Simulation summary

Task: estimate the transition-state theory on r²SCAN+rVV10 result for the reaction Hf(NMe2)4 → C8H23HfN4* + H* (by C-H scission; Hf(NMe2)4 = tetrakis(dimethylamido)hafnium) at a full inhibitor layer of isopropanol (bound by iPrOH → C3H7O* + ½ H2; 4.0 per nm²) on bare tungsten(110) (lateral cell area 1.48 nm², under 10 Pa of gas) (remark: not checked against measurements; other bonds change too; with estimated vibrations).
Answer: log10 kr (reverse reaction, kr in s⁻¹) at 250 °C -0.3

Q: What does transition-state theory on rev-vdW-DF2//r²SCAN+rVV10 give for the reaction Hf(NEtMe)4 → C12H31HfN4* + H* (by C-H scission; Hf(NEtMe)4 = tetrakis(ethylmethylamido)hafnium) at a full inhibitor layer of ethanol (bound by EtOH → C2H5O* + ½ H2; 5.7 per nm²) on bare ruthenium(0001) (lateral cell area 1.57 nm², under 10 Pa of gas) (remark: not checked against measurements; a product has no bond to the surface, and might desorb; an unconfirmed saddle; the inhibitors move aside, over an unknown barrier; with estimated vibrations)?
A: The log10 kr (reverse reaction, kr in s⁻¹) at 250 °C is 9.1.

Q: What does transition-state theory on rev-vdW-DF2//r²SCAN+rVV10 give for the reaction BuCHCH2 → C6H11* + H* (by C-H scission, on the surface's metal atoms; BuCHCH2 = 1-hexene) on bare TiN(100) surface (lateral cell area 1.16 nm², under 10 Pa of gas) (remark: this method missed its lab check on sticking probabilities)?
A: The log10 kr (reverse reaction, kr in s⁻¹) at 250 °C is 5.7 and the log10 of the reaction probability per impingement at T = 250 °C is -10.5.